Computed values

Formula; Theory; Remark; VBO (film relative to the substrate) [eV]; CBO (film relative to the substrate) [eV]; measured
CdSe(101̄0) [P6₃mc] grown on MgTe₂(100) [Pa3̄]; r2SCAN+rVV10 with HSE06 band edges; -; -0.393; -0.678; -
ZrGeO₄(001) [I4₁/a] grown on Si₂CN₄(100) [Aea2]; r2SCAN+rVV10 with HSE06 band edges; -; -1.74; -1.69; -
P41212 SiO2(001) on Fd-3m Ge(111), fit 2; r2SCAN+rVV10 with HSE06 band edges; -; -3.70; 3.18; -
RuTe₂(100) [Pa3̄] grown on PbSe(100) [Fm3̄m]; r2SCAN+rVV10 with HSE06 band edges; -; -1.07; -0.677; -
Ba₃Nb₂O₈(0001) [R3̄m] grown on La₂O₃(0001) [P3̄m1]; r2SCAN+rVV10 with HSE06 band edges; -; -0.943; -0.0268; -
RbAgO(110) [I4/mmm] grown on BeSe(100) [F4̄3m]; r2SCAN+rVV10 with HSE06 band edges; -; -2.43; -2.89; -
P63mc GaN(10-10) on Pmn21 Cu2CdSiSe4(110); r2SCAN+rVV10 with HSE06 band edges; -; -1.52; 0.109; -
C2/c Lu2SiO5(11-1) on I4/mcm SrS2(100); r2SCAN+rVV10 with HSE06 band edges; -; -3.12; 1.02; -
BaO(100) [Fm3̄m] grown on ZnTe(100) [F4̄3m]; r2SCAN+rVV10 with HSE06 band edges; -; -1.56; -0.370; -
Si(111) [Fd3̄m] grown on Ga₂O₃(0001) [R3̄c]; r2SCAN+rVV10 with HSE06 band edges; -; 4.32; 0.803; the interface of Si with Ga2O3 (amorphous): valence band offset = 3.5 eV (Si's edge is the higher, amorphous Ga2O3, by PLD, XPS Kraut method), conduction band offset = 0.2 eV (Ga2O3's edge is the higher, amorphous Ga2O3, by PLD, XPS Kraut method)
MgO(100) [Fm3̄m] grown on BeS(100) [F4̄3m]; r2SCAN+rVV10 with HSE06 band edges; -; -2.15; 0.468; -
AlPO₄(0001) [P3₁21] grown on SnO₂(101) [P4₂/mnm]; r2SCAN+rVV10 with HSE06 band edges; -; -0.825; 4.16; -
R-3c Ga2O3(0001) on P-3m1 HfSe2(0001); r2SCAN+rVV10 with HSE06 band edges; -; -1.38; 2.26; -
Bi₂Te₃(0001) [R3̄m] grown on La₂O₃(0001) [P3̄m1]; r2SCAN+rVV10 with HSE06 band edges; -; 0.962; -4.05; -
Cu₃VS₄(100) [P4̄3m] grown on Li₃N(101̄0) [P6/mmm]; r2SCAN+rVV10 with HSE06 band edges; -; -1.00; -1.01; -
GeSe(001) [Pnma] grown on Pr₂O₃(100) [Ia3̄]; r2SCAN+rVV10 with HSE06 band edges; 4f levels left out; 3.38; -0.330; -